Simulation summary

Calculations on Hf4CuN2 (Cmcm) with r2SCAN yield an average Bader volume of Hf of 14.3 Å^3, an average Bader volume of Cu of 20.7 Å^3 and an average Bader volume of N of 12.3 Å^3.
With r2SCAN, we obtain for Fe2IrPt (I4/mmm) an average Bader volume of Fe of 9.6 Å^3, an average Bader volume of Ir of 17.6 Å^3 and an average Bader volume of Pt of 17.5 Å^3.
With r2SCAN, we obtain for YRu6As4 (P-6m2) an average Bader volume of Y of 14.3 Å^3, an average Bader volume of Ru of 15.7 Å^3 and an average Bader volume of As of 15.0 Å^3.
With r2SCAN, we obtain for Sc12Co5In (Immm) an average Bader volume of Sc of 14.1 Å^3, an average Bader volume of Co of 26.0 Å^3 and an average Bader volume of In of 41.2 Å^3.
With r2SCAN, we obtain for TlP4N7 (Pmn21) an average Bader volume of Tl of 25.6 Å^3, an average Bader volume of P of 3.4 Å^3 and an average Bader volume of N of 14.8 Å^3.
With r2SCAN, we obtain for La2ScIn2 (C2/m) an average Bader volume of La of 29.1 Å^3, an average Bader volume of Sc of 15.9 Å^3 and an average Bader volume of In of 41.2 Å^3.
With r2SCAN, we obtain for Sr2LaPd2 (P4/mbm) an average Bader volume of Sr of 21.4 Å^3, an average Bader volume of La of 34.4 Å^3 and an average Bader volume of Pd of 34.2 Å^3.
Calculations on Sc6CoCu5 (Immm) with r2SCAN yield an average Bader volume of Sc of 11.5 Å^3, an average Bader volume of Co of 22.1 Å^3 and an average Bader volume of Cu of 22.0 Å^3.
With r2SCAN, we obtain for CdPdF4 (I4/mcm) an average Bader volume of Cd of 13.6 Å^3, an average Bader volume of Pd of 16.2 Å^3 and an average Bader volume of F of 12.2 Å^3.
Calculations on Ba2MnSi2O7 (C2/c) with r2SCAN+U yield an average Bader volume of Ba of 25.1 Å^3, an average Bader volume of Mn of 12.0 Å^3, an average Bader volume of Si of 2.9 Å^3 and an average Bader volume of O of 16.6 Å^3.
With r2SCAN, we obtain for Y3Ir9Sn3Si2 (P-62m) an average Bader volume of Y of 13.3 Å^3, an average Bader volume of Ir of 20.8 Å^3, an average Bader volume of Sn of 15.4 Å^3 and an average Bader volume of Si of 8.8 Å^3.
With r2SCAN+rVV10, we obtain for Ba4Bi2As (C2/m) an average Bader volume of Ba of 31.8 Å^3, an average Bader volume of Bi of 56.2 Å^3 and an average Bader volume of As of 44.7 Å^3.
Calculations on Y6AsP2Te3 (C2/m) with r2SCAN+rVV10 yield an average Bader volume of Y of 16.1 Å^3, an average Bader volume of As of 33.5 Å^3, an average Bader volume of P of 31.8 Å^3 and an average Bader volume of Te of 39.5 Å^3.
Calculations on Ba2MgAu4Ge3 (P-4m2) with r2SCAN yield an average Bader volume of Ba of 25.6 Å^3, an average Bader volume of Mg of 7.3 Å^3, an average Bader volume of Au of 27.9 Å^3 and an average Bader volume of Ge of 20.2 Å^3.
With r2SCAN+rVV10, we obtain for La3Sb2Te (Immm) an average Bader volume of La of 24.5 Å^3, an average Bader volume of Sb of 44.8 Å^3 and an average Bader volume of Te of 43.5 Å^3.
Calculations on Tl3Cu2Br2Cl5 (I4/mmm) with r2SCAN+U+rVV10 yield an average Bader volume of Tl of 29.0 Å^3, an average Bader volume of Cu of 10.5 Å^3, an average Bader volume of Br of 35.5 Å^3 and an average Bader volume of Cl of 23.8 Å^3.
Calculations on HfRuGa (P-62m) with r2SCAN yield an average Bader volume of Hf of 13.6 Å^3, an average Bader volume of Ru of 20.7 Å^3 and an average Bader volume of Ga of 15.2 Å^3.
Calculations on KB3N2H12 (Cmcm) with r2SCAN yield an average Bader volume of K of 21.4 Å^3, an average Bader volume of B of 2.9 Å^3, an average Bader volume of N of 13.9 Å^3 and an average Bader volume of H of 9.0 Å^3.
Calculations on AgAu4Zn4 (I4/m) with r2SCAN yield an average Bader volume of Ag of 16.5 Å^3, an average Bader volume of Au of 19.7 Å^3 and an average Bader volume of Zn of 12.6 Å^3.
With r2SCAN, we obtain for Y3Ag4Sn2Si2 (Immm) an average Bader volume of Y of 16.7 Å^3, an average Bader volume of Ag of 21.6 Å^3, an average Bader volume of Sn of 24.9 Å^3 and an average Bader volume of Si of 23.8 Å^3.
Calculations on barium monoaluminate (BaAl2O4) (Pnma) with r2SCAN yield an average Bader volume of Ba of 19.8 Å^3, an average Bader volume of Al of 3.6 Å^3 and an average Bader volume of O of 13.8 Å^3.
With r2SCAN, we obtain for CaRh6SiAs3 (P-6m2) an average Bader volume of Ca of 12.3 Å^3, an average Bader volume of Rh of 16.1 Å^3, an average Bader volume of Si of 9.5 Å^3 and an average Bader volume of As of 16.2 Å^3.
Calculations on SmZrF7 (P2_1/c) with r2SCAN yield an average Bader volume of Sm of 14.5 Å^3, an average Bader volume of Zr of 9.8 Å^3 and an average Bader volume of F of 15.9 Å^3.
Calculations on HgAlIO6 (P-31c) with r2SCAN yield an average Bader volume of Hg of 17.9 Å^3, an average Bader volume of Al of 3.2 Å^3, an average Bader volume of I of 8.5 Å^3 and an average Bader volume of O of 13.3 Å^3.